GaIn3As2Sb2 [Pm]
functional: LDA
remark: doubtful: it includes the strain energy of another functional's geometry
ΔHf: -0.1 eV per atom

Ga2GeTe [Pmn2_1]
functional: WC
remark: doubtful: it includes the strain energy of another functional's geometry
ΔHf: -0.1 eV per atom

V2Cu5Pd [P-4m2]
functional: r2SCAN
ΔHf: 0.1 eV per atom

titanium manganese antimonide (TiMnSb) [P4/nmm]
functional: PBEsol
ΔHf: -0.4 eV per atom

Te4As3PSe2 [Cm]
functional: rVV10
ΔHf: 0.0 eV per atom

V3Ir2 intermetallic [P4/mmm]
functional: PET-OMAD-S (machine-learned potential)
ΔHf: -0.4 eV per atom

magnesium tin phosphide (MgSn2P2) [R-3m]
functional: PBEsol+SOC
remark: doubtful: it includes the strain energy of another functional's geometry
ΔHf: -0.3 eV per atom

LuZrFeGe2 [C2/m]
functional: WC
remark: doubtful: it includes the strain energy of another functional's geometry
ΔHf: -0.7 eV per atom